Computed values

| Formula | Symmetry | System | Method | Remark | Result |
|---|---|---|---|---|---|
| amorphous InGaZnO4 bearing 6.9 OH groups per square nanometer | - | C atom (bonded to H and 2 C; C-C 1.41 to 1.42 Å) of intact adsorbed Pt(MeCp)Me3, surface coverage 0.86 nm⁻² | r²SCAN on r²SCAN+rVV10 geometries | one small patch, and a learned potential made the glass; the surface is metastable, as it has a lower form; partly dissociated, with a bond stretched by over 18%; a bond of the surface opens | Q_Bader of C (ground state) -0.09 e; Bader charge on C in the core-hole state, including the charge of the hole -1.22 e; Bader electrons gained by the adsorbate upon core-hole creation (overestimates the charge transfer) 0.18 |
| ZrHfO4 | Pc | tungsten–hydrogen defect pair (W_Hf–H_i), polar orthorhombic phase, Hf and Zr in alternate (001) planes, charge -2, spin 1/2, about C1 symmetry, nucleus: Zr with 7 O at 2.03 to 2.35 Å, 3.76 Å from the atom with the most spin | PBEsol on HSE06 geometries | not checked against measurements | ⁹¹Zr quadrupole coupling constant C_Q 25.9 MHz |
| interstitial La atom in Si-rich hydrogenated amorphous silicon nitride (a-SiN:H) containing 13 at.% H | - | charge state +3, averaged over the lowest-energy site in each cell | r²SCAN | the glass is a bond-switching model | total magnetization 0.0 Bohr magnetons |
| GaAs | - | boron–zinc defect pair (B_Ga–Zn_Ga), charge -1, Cs symmetry, local vibrational mode: the highest of 3 | r²SCAN | - | harmonic wavenumber 510 cm^-1; harmonic vibrational frequency (64-site supercell, single k-point) 523 cm^-1; harmonic vibrational frequency with the defect's ¹¹B replaced by ¹⁰B 533 cm^-1 |
| surface reaction cyclo[C(CH3)(NCH3)N(CH3)SiH](a) → SiHC(CH3)(NCH3)2(a) on the Co(0001) facet | - | - | optB88-vdW//rev-vdW-DF2 | the same calculation in rev-vdW-DF2 missed its lab check; the barrier may be far too high, as the path may not begin at the reactant's lowest pose; only an estimate, as no saddle converged | E_TS − E_IS, with the adsorbed reactant as initial state 2.60 eV |
| diffusion of the pair of substitutional Mg and a vacancy on Al sites along the Σ5 (210)[001] symmetric tilt grain boundary in L12 Al3Sc | - | - | r²SCAN | not checked against measurements | E_seg relative to the same defect in bulk Al3Sc (negative = bound) -1.08 eV |
| intermediate in the aqueous cleavage of the Si-O bond of SiH2(SiH3)-OH (a cluster model of silicon) by water (helped by H3PO4) | - | 3 further explicit waters, etchant at 1 mol/L, associative path; at this point: adduct | ωB97M-V/SMD//B3LYP-D4 | - | Wiberg index of the scissile Si–O bond to the leaving group 0.43; IAO atomic charge at the Si centre 0.80 e; leaving O atom charge (IAO) -0.72 e |
| quartz (SiO2) | P3_221 | magnesium–sodium defect pair (Mg_Si–Na_i), charge 0, spin 1/2, about C1 symmetry, nucleus: Si with 4 O at 1.60 to 1.64 Å, 1.64 Å from the atom with the most spin | HSE | - | Voronoi atomic spin population ρ 0.000 electrons; s-orbital spin population in the atom's PAW sphere -0.002 electrons; site-projected net spin of p character (PAW sphere) -0.003 electrons; d-projected spin magnetization within the atom's PAW sphere 0.003 electrons |